DFT results

Formula & Space group & System & Method & Remark & Result \\
\hline
zinc-blende InP & - & interstitial In, charge +2, spin 1/2, about Td symmetry, nucleus: P with 4 In at 2.54 to 2.57 Å, 6.46 Å from the atom with the most spin, mean of 12 alike & r2SCAN on HSE06 geometries & - & net spin on the atom (in its Voronoi cell) 0.013 electrons \\
gas-phase silyl-transfer TS leading from the reactants MoO₂Br₂ and SiH₄ to the products MoO₂(SiH₃)Br and HBr & - & via the spin-singlet route & ωB97X-D3(BJ) & - & H-Br distance (forming bond) 1.55 Å; H-Br Mayer bond order (forming bond) 0.61 \\
amorphous Ga-Zn-O (Ga:Zn = 1:1) & - & - & DFT (r2SCAN) & a learned potential made the glass & share of Zn atoms with coordination number 3 2 %; share of Zn atoms with coordination number 4 81 %; share of Zn atoms with coordination number 5 16 %; share of Zn atoms with coordination number 6 1 % \\
Al & Fm-3m & randomly placed interstitial N atoms, 2.9 for every 100 atomic sites of the perfect crystal & r2SCAN on PBEsol geometries & - & rough share of the projected density of states at the Fermi level (on Al) 96 %; rough share of the projected density of states at the Fermi level (on N) 4 % \\
β-Si₃N₄(0001) functionalized with NH₂ at 6.0/nm² and NH at 6.0/nm² & - & band of the wag of NH2 bonded to two Si (mixed with the twist of NH2 bonded to two Si; one mode per cell) at the reacting site after the step N-H* + MoCl5 → N-MoCl4* + HCl, A_cell = 1.5 nm² & r2SCAN+rVV10 & the product may have lower forms & share of the named motion in the band 78 % \\
amorphous WO₃ surface (4.1 OH nm⁻²) representing the native oxide on W compared with the amorphous HfO₂ surface (6.7 OH nm⁻²) & - & initial uptake of tetrakis(dimethylamido)hafnium after the inhibitor trimethoxy(propyl)silane (100 Pa; a full layer wherever it stays), P_prec = 10 Pa & transition-state theory on optB88-vdW//r2SCAN+rVV10 (no better than guessing on published processes) & r2SCAN+rVV10 missed its lab check on sticking probabilities; first steps on ideal surfaces, not a film's selectivity; one patch of a glass that a learned potential made; the limits are for a further step that takes 1 s or no time; this approach missed its lab check on selectivity; uptake on oxidised W is rough & lower limit of log10 of the uptake rate on oxidised W over that on HfO2 (150 °C) -1.0; upper limit of log10 of the uptake rate on oxidised W over that on HfO2 (150 °C) 9.3 \\
an isolated pair of neutral Be and Se atoms & - & lowest electronic state found, relative to the separate atoms & scalar-relativistic LDA & not checked against measurements & interaction energy (0.35 Å apart) 808.5 eV; interaction energy (0.4 Å apart) 589.3 eV; interaction energy (0.45 Å apart) 431.1 eV; interaction energy (0.5 Å apart) 316.9 eV; interaction energy (0.6 Å apart) 177.5 eV; interaction energy (0.7 Å apart) 105.5 eV \\
single Ni adatom on a freestanding 1T-HfSe₂ monolayer & - & - & rev-vdW-DF2 & not checked against measurements & binding energy of the free neutral atom to the sheet (positive if bound) 4.26 eV \\
brookite TiO2 & Pbca & - & optB88-vdW//rev-vdW-DF2 & not checked against measurements & harmonic free energy of formation at 200 °C (from solid Ti and O2 gas at 1 bar) -2.995 eV/atom; harmonic free energy of formation at 300 °C (from solid Ti and O2 gas at 1 bar) -2.932 eV/atom; harmonic free energy of formation at 400 °C (from solid Ti and O2 gas at 1 bar) -2.871 eV/atom \\
gaseous Ru(allyl)2(cod) & - & name: bis(allyl)(1,5-cyclooctadiene)ruthenium & binary-encounter-Bethe (BEB) theory on Hartree-Fock orbitals with an ωB97M-V threshold & not checked against measurements; Hartree-Fock's electronic state may differ from DFT's & total electron-impact ionization cross section at 8 eV 0.128 Å²; total electron-impact ionization cross section at 10 eV 0.933 Å²; total electron-impact ionization cross section at 12 eV 2.79 Å²; total electron-impact ionization cross section at 15 eV 6.70 Å²; total electron-impact ionization cross section at 20 eV 14.9 Å²; total electron-impact ionization cross section at 30 eV 27.2 Å² \\
bare Ru(0001) & - & reaction Hf(NMe2)4 → C8H23HfN4* + H* (by C-H scission; Hf(NMe2)4 = tetrakis(dimethylamido)hafnium) at a full inhibitor layer of 2,2,6,6-tetramethyl-3,5-heptanedione (enol) (bound by Hthd → C11H19O2* + ½ H2; 1.9 per nm²), 1.57 nm² cell, gas at 10 Pa & transition-state theory on r2SCAN+rVV10 & not checked against measurements; with estimated vibrations & Arrhenius activation energy of the reaction from the adsorbed state (250 °C) 1.17 eV; log10 of the prefactor of the reaction from the adsorbed state in s⁻¹ (250 °C) 8.6; log10 of the rate constant of the reaction from the adsorbed state in s⁻¹ (250 °C) -2.6; log10 of the reaction probability per collision (250 °C) -16.2 \\
single Li adatom on suspended graphene with one C vacancy, biaxially stretched by 6% & - & - & RPBE on r2SCAN+rVV10 geometries & the same calculation in r2SCAN+rVV10 missed its lab check & binding energy (at its deepest site, against the free atom, positive if bound) 3.13 eV; energy relative to the free atom (at the transition state for passing through) -1.90 eV; energy relative to an adatom on the pristine sheet (at its deepest site) -1.56 eV; energy relative to an adatom on the pristine sheet (at the transition state for passing through) -0.33 eV \\
Lu-doped wurtzite AlN with Lu on 8.33% of cation sites & - & zero pressure, one Al₄₄Lu₄N₄₈ SQS & hybrid DFT (HSE06) & this method missed its lab check & calculated band gap (counting any defect levels) 5.2 eV \\
splitting of chemisorbed SiHCl₃ into adsorbed SiCl₃ and a hydrogen adatom on Si-terminated CoSi₂(111) & - & - & optB88-vdW//rev-vdW-DF2 & the same calculation in rev-vdW-DF2 missed its lab check & activation barrier from the adsorbed reactant 0.70 eV; energy of the transition state relative to the gas-phase reactant 0.20 eV \\
reaction Ti(N(CH3)2)2(NH2)Cl2* → Ti(N(CH3)2)2(HCl)(NH)Cl* on N/Ti-terminated TiN(100) & - & - & RPBE//rev-vdW-DF2 & only an estimate, as no saddle converged & activation barrier from the adsorbed reactant 1.43 eV \\
amorphous In-Ga-O with In:Ga = 1:1 & - & Ga atom (with a share of the trapped electrons; neighbours O at 1.89, 1.93 and 1.96 Å; nearest metal In at 2.77 Å; 1.69 Å from the defect) at an O vacancy holding one H (charge -1; as H on metal; the missing O was bonded to 3 In and 1 Ga; nearest metals Ga at 1.7 Å, In at 1.8 Å, In at 2.5 Å, Ga at 3.6 Å and Ga at 3.7 Å) & HSE06 ΔSCF on r2SCAN geometries & not checked against measurements; a learned potential made the glass; metals trap two of the electrons, and in HSE06 such forms are almost never as stable as charge +1; without the cell's charged background, about 0.2 eV higher per unit of positive charge & core-level Ga 2p binding-energy shift (relative to its element's mean in the defect-free film) -0.48 eV \\